isolated Ca⁰–Sc⁰ atom pair, lowest electronic state found, relative to the separate atoms | scalar-relativistic CCSD(T) (remark: not checked against measurements) | interaction energy (0.7 Å apart) 331.5 eV | interaction energy (0.8 Å apart) 201.9 eV | interaction energy (0.9 Å apart) 128.7 eV | interaction energy (1 Å apart) 87.77 eV | interaction energy (1.1 Å apart) 60.74 eV | interaction energy (1.2 Å apart) 42.20 eV
isolated Ge⁰–Sb⁰ atom pair, lowest electronic state found, relative to the separate atoms | scalar-relativistic PBE0 (remark: not checked against measurements) | interaction energy (0.3 Å apart) 9833.5 eV | interaction energy (0.35 Å apart) 6630.3 eV | interaction energy (0.4 Å apart) 4685.4 eV | interaction energy (0.45 Å apart) 3308.2 eV | interaction energy (0.5 Å apart) 2366.3 eV | interaction energy (0.6 Å apart) 1313.7 eV